First-principles data

[RPBE//rev-vdW-DF2] bond scission of adsorbed CH2CHCHC that gives CHCHCHC* and H* on platinum (111): reaction barrier measured from the adsorbed reactant = 0.76 eV
[r²SCAN+rVV10//rev-vdW-DF2] reaction Hf(N(CH3)2)3(NH)* → Hf(HN(CH3)2)(N(CH3)2)2N* on Hf/N-terminated HfN(100) (remark: the same calculation in rev-vdW-DF2 missed its lab check): reaction barrier measured from the adsorbed reactant = 1.74 eV
[optB88-vdW//rev-vdW-DF2] reaction Rh(CH2CHCHCH2)(Cp)* → Rh(cyclo[CCHCHCHCH])(CH2CHCHCH2)* + H* on Rh(111) precovered with 5.7 NH per nm², surface cell area 1.57 nm² (remark: the same calculation in rev-vdW-DF2 missed its lab check on clean surfaces' barriers; an adsorbate's ring lies on the surface, and has nearly left its metal; an adsorbed state may be short-lived): reaction barrier measured from the adsorbed reactant = 0.53 eV
[rev-vdW-DF2] reaction Cu(hfac)(vtms)* → Cu(vtms)* + hfac* on Al-terminated θ-CuAl2(001) precovered with 13.7 H per nm², 1.83 nm² cell, hfac: hexafluoroacetylacetonate, vtms: vinyltrimethylsilane, SiC5H12 (remark: this method missed its lab check on clean surfaces' barriers; the surface itself rearranges; the layer rearranges into a higher form than its reference, and a lower one may exist; it may split as it lands; may include a further rebuilding of the surface): reaction barrier measured from the adsorbed reactant = 0.04 eV
[rev-vdW-DF2] reaction AlH(acac)* → Al(acac)* + H* on Al-terminated NiAl(100), acac: acetylacetonate (remark: this method missed its lab check): reaction barrier measured from the adsorbed reactant = 0.58 eV
[r²SCAN+rVV10//rev-vdW-DF2] reaction cod* → cyclo[CH2CH2CHCHCH2CHCHCH]* + H* on Al/Cu-terminated η2-CuAl(001) (axes b < c < a), cod: 1,5-cyclooctadiene (remark: the same calculation in rev-vdW-DF2 missed its lab check): reaction barrier measured from the adsorbed reactant = 0.96 eV, TS energy vs. gas-phase reactant = -0.39 eV
[RPBE//rev-vdW-DF2] reaction Ru(C6H6)(chd)* → Ru(cyclo[CCHCHCHCHCH])(chd)* + H* on Al-terminated RuAl(100) precovered with 6.2 CH3 per nm², 1.61 nm² cell, chd: 1,3-cyclohexadiene (remark: the barrier may be too high, as the path starts above the reactants' lowest state; the reactant is unbound in this method, so this means little): reaction barrier measured from the adsorbed reactant = 3.53 eV
[rev-vdW-DF2] the reaction CH3OH* → CH3* + OH* on Ru(0001) precovered with 0.6 cymene per nm², 1.59 nm² cell, cymene: p-cymene (remark: this method missed its lab check on clean surfaces' barriers): reaction barrier measured from the adsorbed reactant = 1.82 eV, reverse reaction barrier with respect to separately adsorbed products = 2.68 eV, TS energy vs. gas-phase reactant = 1.14 eV
[r²SCAN+rVV10//rev-vdW-DF2] reaction Ir(MeCp)(cod)* → Ir(MeCp)* + cod* on Ir(100), cod: 1,5-cyclooctadiene (remark: the same calculation in rev-vdW-DF2 missed its lab check; the path may rise further; only an estimate, as no saddle converged): reaction barrier measured from the adsorbed reactant = 1.54 eV, TS energy vs. gas-phase reactant = -0.57 eV
[rev-vdW-DF2] Ni(CH2CHCH2)2* → Ni(CH2CHCH2)(CH2CHCH)* + H* on Si-precovered Ni/Si-terminated NiSi(111) (2.6 Si/nm²), surface cell area 1.16 nm² (remark: this method missed its lab check on clean surfaces' barriers; the barrier may be too low, as DFT didn't follow the whole path): reaction barrier measured from the adsorbed reactant = 1.32 eV, TS energy vs. gas-phase reactant = -0.46 eV
[rev-vdW-DF2] reaction Hf(N(CH3)2)2(Cp)* → Hf(N(CH3)2)2* + (Cp)* on Si-terminated HfSi(210) (axes b < c < a) (remark: this method missed its lab check; DFT didn't follow the whole path): reaction barrier measured from the adsorbed reactant = 1.43 eV
[rev-vdW-DF2] reaction Ti(CH3)CpCl2* → TiCpCl2* + CH3* on Al-terminated Al3Ti(110) (remark: this method missed its lab check): reaction barrier measured from the adsorbed reactant = 0.73 eV
[optB88-vdW//rev-vdW-DF2] SiH3CH3* → CH3* + SiH3* on Si-terminated Mo3Si(110) with 3.7 PF3 nm⁻² preadsorbed, surface cell area 1.35 nm² (remark: the same calculation in rev-vdW-DF2 missed its lab check on clean surfaces' barriers; the layer rearranges into a higher form than its reference, and a lower one may exist): reaction barrier measured from the adsorbed reactant = 1.22 eV, reverse reaction barrier with respect to separately adsorbed products = 0.82 eV, TS energy vs. gas-phase reactant = 0.34 eV, ΔΔE_TS (covered − clean, each vs. gas phase) = 0.67 eV
[optB88-vdW//rev-vdW-DF2] CHNH* → CNH* + H* step on Al-terminated D0₂₃-ZrAl3(110) (remark: the same calculation in rev-vdW-DF2 missed its lab check; a much lower path may exist): reaction barrier measured from the adsorbed reactant = 1.44 eV
[RPBE//rev-vdW-DF2] reaction SiH3N(CH3)2* → N(CH3)2* + SiH3* on Si-terminated IrSi(011) (axes b < a < c) precovered with 7.6 Si per nm², surface cell area 1.57 nm²: reaction barrier measured from the adsorbed reactant = 0.33 eV, TS energy vs. gas-phase reactant = 0.39 eV
[optB88-vdW//rev-vdW-DF2] dissociation of adsorbed CH2NH into adsorbed CH2 and NH on the Al-terminated Ni2Al3(10-11) surface (remark: the same calculation in rev-vdW-DF2 missed its lab check): reaction barrier measured from the adsorbed reactant = 1.33 eV, TS energy vs. gas-phase reactant = -1.35 eV
[RPBE//rev-vdW-DF2] decomposition of surface-bound Rh(CH2CHCH2)(CO)2 to surface-bound Rh(CH2CCH2)(CO)2 and H on Si-terminated MnP-type RhSi(011) (b < a < c) bearing a Rh precoverage of 20.2 per nm², surface cell area 1.58 nm² (remark: an adsorbed state may be short-lived; it may split as it lands; the surface itself rearranges): reaction barrier measured from the adsorbed reactant = 0.87 eV
[optB88-vdW//rev-vdW-DF2] reaction AlH3(N(CH3)3)* → AlH2(N(CH3)3)* + H* on Mo(110) precovered with 2.9 (CH3)3CN per nm², surface cell area 1.75 nm² (remark: the same calculation in rev-vdW-DF2 missed its lab check on clean surfaces' barriers; it may split as it lands): reaction barrier measured from the adsorbed reactant = 0.21 eV
[rev-vdW-DF2] reaction Ta((CH3)3CN)(N(CH3)2)3(NH3)* → Ta((CH3)3CN)(N(CH3)2)2(NH3)* + N(CH3)2* on N-terminated ε-TaN(10-11) (remark: this method missed its lab check; a pose with a barely broken bond is lower): reaction barrier measured from the adsorbed reactant = 0.00 eV
[r²SCAN+rVV10//rev-vdW-DF2] reaction Co(EtCp)2* → Co(EtCp)* + (EtCp)* on Si-terminated CoSi2(111) precovered with 16.1 Si per nm², surface cell area 1.49 nm² (remark: the same calculation in rev-vdW-DF2 missed its lab check on clean surfaces' barriers; DFT didn't follow the whole path): reaction barrier measured from the adsorbed reactant = 1.69 eV, TS energy vs. gas-phase reactant = -0.06 eV
[RPBE//rev-vdW-DF2] reaction Mo((CH3)3CN)(N(CH3)2)* → Mo((CH3)3CN)* + N(CH3)2* on Mo/Si-terminated tetragonal MoSi2(110): reaction barrier measured from the adsorbed reactant = 1.55 eV